DFT results

O interstitial near the Al₂O₃/Al₀.₂₅Ga₀.₇₅N(0001) interface, 3.8 Å into the amorphous Al2O3 from interface 1, the Ga face, (0001), of Al0.25Ga0.75N against Al2O3, bonded to 2 Al + 1 O at charge 0, bonded to 3 Al at charge -2, Fermi level at the VBM of Al0.25Ga0.75N, against O2 molecules | HISS (remark: one site in one model; not checked against measurements) | E_form(q = 0): 0.44 eV | E_form(q = -1): 2.67 eV | E_form(q = -2): 4.31 eV
CH₂CHCHC adsorbed on the Al/Cu-terminated (001) surface of η2-CuAl, indexed with b < c < a | optB88-vdW//rev-vdW-DF2 (remark: the same calculation in rev-vdW-DF2 missed its lab check) | ΔE_form (ref. CH₄(g) and H₂(g)): 4.43 eV